Calculated properties

BaGa2O4 in Pmmn, no spin by r2SCAN => formation energy from the elements -2.3 eV atom⁻¹
Ti₂V₄O₉ in P-3c1, #165 by r2SCAN+U+rVV10 => mean atomic volume 10 Å³ per atom
Ti5Nb3 in Pmm2, (001) surface by r2SCAN (remark: on the second side of (001), with the saddle 0.22 eV below the gas) => H₂ dissociation barrier starting from the gas-phase molecule at the r2SCAN level 0 eV
Sn3Ge in P-4m2, (113) surface by r2SCAN+rVV10 => surface energy per unit area 0.8 J/m2
HfTe₄ in P4/mcc, #124 by HSE06 => formation energy from the elements -0.6 eV atom⁻¹
Zr₅S₂(110) surface in C2/c, #15 by r2SCAN+rVV10 => surface energy per unit area 1.8 J/m2
Mg4Al6O12S in I-43m by r2SCAN => total magnetic moment per atom 0.0 Bohr magnetons per atom
Yb₄Bi₃ in I-43d, #220 by r2SCAN+rVV10 (remark: the magnetic order is undecided) => site magnetic moment (max.) 0.22 μ_B, μ0M 0.05 T, magnitude of the spin polarization at the Fermi level 94 %, energy of the lowest non-ferromagnetic order relative to the ferromagnetic state 0.0 meV per magnetic atom
BaMg12Cd3Te16 in I-43m by HSEsol => mean atomic volume 34 Å³ per atom
CaSn₃S₄ in Cm, #8 by r2SCAN+rVV10 => total magnetic moment per atom 0.0 Bohr magnetons per atom
CsAuSnSe₃ in C2/m, #12 by HSE06 => calculated band-gap energy 1.9 eV
MgSnAsP in I212121, (102) surface by r2SCAN => surface energy per unit area 0.7 J/m2